First-principles data

## ZrCrMn [Imma]
DFT (r2SCAN) results
lightness (L*): 79
CIELAB a*: -2
b*: 3
CIELAB chroma C*: 4

## TiFe2B4 [Immm]
DFT (r2SCAN) results
lightness (L*): 78
CIELAB a*: -2
b*: 6
CIELAB chroma C*: 7

## MgCu5Zn2 [P4/mmm]
DFT (r2SCAN) results
lightness (L*): 90
CIELAB a*: 4
b*: 34
CIELAB chroma C*: 34

## Ba2CuAu6Ge [R-3m]
DFT (r2SCAN) results
lightness (L*): 75
CIELAB a*: 0.00
b*: -2
CIELAB chroma C*: 2

## Te3Se [Cmmm]
r²SCAN+rVV10 results
lightness (L*): 98
CIELAB a*: 0.00
b*: 0.00
CIELAB chroma C*: 0.00

## Pt2HfGa [P63/mmc]
DFT (r2SCAN) results
lightness (L*): 67
CIELAB a*: 7
b*: -3
CIELAB chroma C*: 7

## HfZrB4 [P6/mmm]
DFT (r2SCAN) results
lightness (L*): 77
CIELAB a*: 0.00
b*: 1
CIELAB chroma C*: 1

## Ag2Zn2Al3 [C2/m]
DFT (r2SCAN) results
lightness (L*): 90
CIELAB a*: -1
b*: -1
CIELAB chroma C*: 2

## LaMg6Ag2 [P4/mmm]
DFT (r2SCAN) results
lightness (L*): 90
CIELAB a*: -1
b*: -3
CIELAB chroma C*: 3

## CaZn2Si2 [I4/mmm]
DFT (r2SCAN) results
lightness (L*): 77
CIELAB a*: 1
b*: -1
CIELAB chroma C*: 1

## VW4Mo [C2/m]
DFT (r2SCAN) results
lightness (L*): 79
CIELAB a*: 2
b*: 2
CIELAB chroma C*: 3

## LaPtGe3 [P2/m]
DFT (r2SCAN) results
lightness (L*): 76
CIELAB a*: 0.00
b*: 2
CIELAB chroma C*: 2

## La6As3P2S [C2/m]
r²SCAN+rVV10 results
lightness (L*): 62
CIELAB a*: 3
b*: 1
CIELAB chroma C*: 3

## TiNi5Ga2 [I4/mmm]
DFT (r2SCAN) results
lightness (L*): 83
CIELAB a*: 3
b*: 1
CIELAB chroma C*: 3

## Ta4PtSi [P4/mcc]
DFT (r2SCAN) results
lightness (L*): 79
CIELAB a*: 1
b*: 0.00
CIELAB chroma C*: 1

## DyAu3Al7 [R-3c]
DFT (r2SCAN) results
lightness (L*): 81
CIELAB a*: 0.00
b*: 0.00
CIELAB chroma C*: 0.00

## quadruple perovskite SmCu3Mn4O12 [Im-3]
r²SCAN+U results
lightness (L*): 54
CIELAB a*: 3
b*: -9
CIELAB chroma C*: 9

## LaPt2GaAl [P4/nmm]
DFT (r2SCAN) results
lightness (L*): 77
CIELAB a*: 5
b*: 7
CIELAB chroma C*: 8

## LaRhSn5 [P4/mmm]
DFT (r2SCAN) results
lightness (L*): 84
CIELAB a*: 0.00
b*: 2
CIELAB chroma C*: 2

## Pd5Au5Zn2 [C2/m]
DFT (r2SCAN) results
lightness (L*): 80
CIELAB a*: 1
b*: 5
CIELAB chroma C*: 5

## HfV2B4 [Immm]
DFT (r2SCAN) results
lightness (L*): 77
CIELAB a*: 1
b*: 4
CIELAB chroma C*: 4

## Ti2MnIr [Fm-3m]
DFT (r2SCAN) results
lightness (L*): 84
CIELAB a*: -2
b*: -1
CIELAB chroma C*: 2

## Ag4Zn2Ga5 [C2/m]
DFT (r2SCAN) results
lightness (L*): 92
CIELAB a*: 0.00
b*: 1
CIELAB chroma C*: 1

## NbVMo2 [Fm-3m]
DFT (r2SCAN) results
lightness (L*): 82
CIELAB a*: -2
b*: 1
CIELAB chroma C*: 3

## MgSb3 [Pmm2]
r²SCAN+rVV10 results
lightness (L*): 84
CIELAB a*: -4
b*: 7
CIELAB chroma C*: 8

## MnRhCu2 [P4/mmm]
DFT (r2SCAN) results
lightness (L*): 83
CIELAB a*: 2
b*: 0.00
CIELAB chroma C*: 2

## Sr2Pt2Bi3 [C2/m]
r²SCAN+rVV10 results
lightness (L*): 79
CIELAB a*: 0.00
b*: 8
CIELAB chroma C*: 8

## Ti2MoTc3 [P4/mmm]
DFT (r2SCAN) results
lightness (L*): 81
CIELAB a*: 4
b*: 1
CIELAB chroma C*: 4

## Ta2WRu [Fm-3m]
DFT (r2SCAN) results
lightness (L*): 84
CIELAB a*: 0.00
b*: 6
CIELAB chroma C*: 6

## Ba2Au3In4Sn [P-4m2]
DFT (r2SCAN) results
lightness (L*): 79
CIELAB a*: 3
b*: 3
CIELAB chroma C*: 4

## SrNiGaGe2 [I-4m2]
DFT (r2SCAN) results
lightness (L*): 78
CIELAB a*: 0.00
b*: 11
CIELAB chroma C*: 11

## TmPt2Si [Pnma]
DFT (r2SCAN) results
lightness (L*): 76
CIELAB a*: 0.00
b*: 1
CIELAB chroma C*: 1